DFT results

Compound	Symmetry	Case	Theory	Remark	Formation energy [eV]
GaMgNiRu	No. 47	neutral H in an interstitial position, 32-atom cell, from the pure elements	r2SCAN+rVV10	-	-0.12
CNTiV	No. 160	neutral N vacancy defect (next to 3 Ti and 3 V), 32-atom cell, from the pure elements	r2SCAN	-	1.79
Ga10La2Ni	No. 139	neutral Ga vacancy defect (site 1 of 4), 26-atom cell, from the pure elements	HSE06	doubtful: it includes the strain energy of another functional's geometry	0.47
BaMn4P4Y	No. 123	neutral Ba-on-Y antisite, 40-atom cell, from the pure elements	r2SCAN	-	2.75